First-principles data

PET-MAD-S 1.6 (machine-learned potential) predicts that Ba2PtH6 (Cmce) has an E$_f$ of -0.64 eV atom⁻¹. LDA+U gives Ni$_3$SO$_6$ (No. 146) (+0.75% biaxial strain in the (0001) plane) (remark: not the ground state) a highest spin magnetic moment among all atomic sites of 1.702 μ_B. GFN1-xTB (tight binding) gives AgCu$_2$Br$_3$ (No. 119) a bulk modulus of 46 GPa. DFT-PBEsol predicts that PdNiGe2 (Pmn21) (+2% uniaxial strain along [001], other dimensions held) has a nearest-neighbor distance averaged over all atoms of 2.420 Å, a shortest Pd nearest-neighbour distance of 2.408 Å and a maximum distance from Pd to its first-shell neighbors of 2.914 Å. r2SCAN+D3(BJ)-ATM gives TaMo2N3 (P-6m2) (+2% uniaxial strain along [0001]) a computed band gap E$_g$ of 0.00 eV. DFT (LDA) predicts that ScMn2AlC (P4/mmm) (spins ferromagnetic) (remark: doubtful: it includes the strain energy of another functional's geometry) has an E$_f$ of -0.20 eV atom⁻¹. GFN1-xTB (tight binding) gives InGaPAs (P-4m2) (-2.4% biaxial strain in the (110) plane) (remark: without LO-TO splitting) an ω$_{max}$(Γ) of 368 cm-1. LDA (VWN) gives MnFeCoPd (P4mm) a magnetic moment of 1.63 μB per atom. PBE+D3 gives Mg$_2$ZnO$_3$ (No. 164) (-3% uniaxial strain along [0001]) a cell volume per atom of 9.6 Å^3/atom. In experiments on Li2CrO4 (R-3), the formation enthalpy is -331.9 kcal/mol (298 K). DFT (LDA) gives Li$_2$CrO$_4$ (No. 63) (remark: doubtful: it includes the strain energy of another functional's geometry) an E$_f$ of -2.35 eV atom⁻¹. PET-MAD-S 1.6 (machine-learned potential) predicts that ScGaN$_2$ (No. 156) has an E$_f$ of -1.24 eV atom⁻¹. DFT-r2SCAN gives Li$_2$TaNbO$_6$ (No. 123) (remark: doubtful: it includes the strain energy of another functional's geometry) an E$_f$ of -2.66 eV atom⁻¹. DFT-PBE gives PbCaFeTaO$_6$ (No. 216) (at 3 GPa) a cell length a of 7.779 Å, a crystallographic density D$_x$ of 8.186 g/cm3, a nearest-neighbor distance averaged over all atoms of 2.083 Å, a shortest O nearest-neighbour distance of 1.907 Å, a maximum distance from O to its first-shell neighbors of 1.983 Å and a relative volume change of -1.562 %. DFT-PBE predicts that Zn$_2$SSe (No. 160) has a cell volume per atom of 21.8 Å^3/atom. vdW-DF gives Ni2InSb (Pmm2) (at 4 GPa) a cell volume per atom of 17.5 Å^3/atom. DFT-PBEsol gives Si$_5$C$_2$Ge$_2$Sn (No. 160) an E$_f$ of 0.45 eV atom⁻¹. DFT-PBE gives pyrite-type MgF$_2$ (at 10 GPa) a CBM effective mass of 0.51 m_e. DFT-r2SCAN predicts that WMn (No. 166) (remark: not the ground state) has a density of states at the Fermi energy of 1.040 states/eV per atom, an average band velocity magnitude at E$_F$ of 4.264 10⁵ m/s, an electron spin polarization in an energy window around E$_F$ of -24.39 % and a highest spin magnetic moment among all atomic sites of 2.802 μ_B. DFT-PBE predicts that Fe$_3$Co$_2$Pd$_5$ (No. 12) has a cell volume per atom of 13.6 Å^3/atom. CHGNet 0.3.0 (machine-learned potential) gives ThPt$_2$Si$_2$ (No. 129) (-3% biaxial strain in the (001) plane, other dimensions held) a wavenumber of the lowest-lying optical phonon at the Brillouin zone centre (negative if imaginary) of 22.98 cm-1. DFT-PBE gives LiBiO$_2$ (No. 166) a harmonic mean of the directional hole effective masses of 1.204 m_e. DFT (LDA) gives SnGe$_3$Se$_4$ (No. 6) (+1.5% biaxial strain in the (001) plane, other dimensions held) a harmonic mean of the directional hole effective masses of 0.471 m_e. Measurements on Mg2SiO4 (forsterite, Pnma) find a band gap of 8.7 eV (300 K, normal-incidence specular reflectance). HSE06@PBE predicts that Mg$_2$SiO$_4$ (No. 139) has a computed minimum vertical band gap of 5.975 eV. revPBE gives CaMgS2 (R-3m) a cell volume per atom of 21.0 Å^3/atom.